PET-OMat-S (machine-learned potential) predicts that substitutional Fe on the Co site in SrCo$_{2}$Al$_{9}$ (P6/mmm, no. 191) (1 in every 4 substituted) has an energy of substitution of 0.55 eV.
DFT-PBEsol predicts that As substituting for Se (site 2 of 2) in Zn8S5Se3 (Pmm2) (1 in 6) has an energy of substitution of 1.96 eV.
PBEsol+D3 predicts that substitutional Ag on the Cu site in Cu$_{2}$B$_{2}$SSe$_{3}$ (C2, no. 5) (1 in every 8 substituted) (remark: doubtful: it includes the strain energy of another functional's geometry) has an energy of substitution of 0.52 eV.
DFT-PBEsol predicts that substitutional Zn on the Al site (7-fold site) in LaAl$_{3}$Ge$_{2}$ (P6$_{3}$/mmc, no. 194) (1 in every 18 substituted) has an energy of substitution of 0.00 eV.